Calculated properties

formula; case; functional; remark; average distance between the defect C atom and 3 neighboring O atoms [Å]; net spin magnetic moment [μB]
sapphire (Al2O3); magnesium incorporated on the aluminum sublattice next to carbon incorporated on the aluminum sublattice, q = +3, point group C1; r2SCAN; the ground state's spin is unsure; 1.295; 3